First-principles data

GaFe [Pm-3m] / r2SCAN+SOC / net spin moment: 1.12 μ_B/atom
Ir3Fe [I4/mmm] / r2SCAN / net spin moment: 0.89 μ_B/atom
Ni10AuAg [C2/m] / HSE06 (remark: doubtful: the cell isn't fully relaxed) / net spin moment: 0.77 μ_B/atom
VInF3 [Pm-3m], -3% biaxial strain in the (111) plane / LDA (VWN) / net spin moment: 0.00 μ_B/atom